First-principles data

Calculations on the band of the O-H stretch of OH bonded to Ru and Si (one mode per cell) at the reacting site after the step O-Ru(C5H5)* + HCOOH → O-Ru(O2CH)* + CpH (earlier: RuCp2 binds at O-H and loses Cp as CpH) on α-cristobalite SiO2(101) with 4.9 single silanols per nm² (1.6 nm² cell) with r²SCAN+rVV10 (remark: the product may have lower forms) yield an average length of the stretching bonds of 0.964 angstrom and a Cartesian harmonic force constant k coupling the two atoms along their bond of 48.5 eV/Å².